Calculated properties

[PBEsol+SOC] Mg4La2PtCu in Amm2: calculated band gap = 0.00 eV
[DFT-HSE06] MnFe2Ga in Fm-3m, (110) surface, 4.0 Å film (remark: not the ground state; doubtful): work function = 4.46 eV
[DFT-HSE06] NaCl-type yttrium antimonide: calculated band gap = 0.00 eV
[DFT-PBEsol] Pt3S2O2 in P4232: formation energy = -0.12 eV/atom
[LDA+SOC] Al4CoCuRu2(110) in No. 99, 4.2 Å film (remark: doubtful: it includes the strain energy of another functional's geometry): surface energy = 2.34 J/m2
[r2SCAN+rVV10] Co3Ge2Zn2 in No. 166, Pd-on-Co substitution (Pd(Co)) (11-fold site), 1 in 12: substitution energy = -0.57 eV
[PBEsol+DMFT] Co2FeSi in Fm-3m: largest lasting moment of a d shell in the paramagnet = 2.515 μB, largest instantaneous moment of a d shell = 2.722 μB
[DFT-r2SCAN] ordered Mg0.5Zn0.5Sc(110) in No. 99, 4.4 Å film: work function = 3.28 eV